[DFT-PBE] SiC3O8 [C2] (remark: doubtful: it includes the strain energy of another functional's geometry): energy of formation = -1.26 eV/atom